compound & space group & theory & result \\
\hline
Sn₂AgNaBr₆ & R3 & r2SCAN+rVV10 & Ag–Br nearest-neighbor distance 2.78 Å; Sn–Br nearest-neighbor distance 2.83 Å; Na–Br nearest-neighbor distance 2.86 Å \\
Cs₂Sb₂OF₁₀ & P2/c & r²SCAN & Sb–F nearest-neighbor distance 1.90 Å; Sb–O nearest-neighbor distance 1.93 Å; Cs–F nearest-neighbor distance 2.97 Å \\
AlGa₂SrGe & Imm2 & r²SCAN & Ga–Ge nearest-neighbor distance 2.57 Å; Ga–Ga nearest-neighbor distance 2.58 Å; Al–Ge nearest-neighbor distance 2.62 Å; Sr–Ga nearest-neighbor distance 3.39 Å \\
AgCs₃Si₄ & Pmmn & r²SCAN & Si–Si nearest-neighbor distance 2.39 Å; Ag–Si nearest-neighbor distance 2.58 Å; Cs–Ag nearest-neighbor distance 3.61 Å \\
Sn₁₂Au₄La & Im3̄ & r²SCAN & Au–Sn nearest-neighbor distance 2.74 Å; La–Sn nearest-neighbor distance 3.66 Å \\
In₂Pd₃Mn & P4/mmm & r²SCAN & Mn–Pd nearest-neighbor distance 2.73 Å; Pd–In nearest-neighbor distance 2.80 Å \\
Pt₂MnHf & P4/mmm & r²SCAN & Mn–Pt nearest-neighbor distance 2.78 Å; Hf–Pt nearest-neighbor distance 2.82 Å \\
SnMg₅Ca₆ & Cmmm & r²SCAN & Ca–Mg nearest-neighbor distance 3.34 Å; Ca–Sn nearest-neighbor distance 3.34 Å \\
PaLaSr₂S₆ & R3 & r2SCAN+rVV10 & Pa–S nearest-neighbor distance 2.64 Å; La–S nearest-neighbor distance 2.82 Å; Sr–S nearest-neighbor distance 2.93 Å \\
BiBaK & P6₃/mmc & r2SCAN+rVV10 & Ba–Bi nearest-neighbor distance 3.51 Å; K–K nearest-neighbor distance 3.74 Å \\
Pd₃Fe & Imm2 & r²SCAN & Fe–Pd nearest-neighbor distance 2.58 Å \\
CuNiCa₂As₂ & P6̄m2 & r²SCAN & Cu–As nearest-neighbor distance 2.34 Å; Ni–As nearest-neighbor distance 2.34 Å; Ca–Ni nearest-neighbor distance 3.10 Å \\